PBEsol predicts that Zn2CdBeS2Te2 (space group Pm, #6) has a ΔE_mix vs. Pm Cd3BeS2Te2 and Pm Zn3BeS2Te2 of -1.962 meV/atom.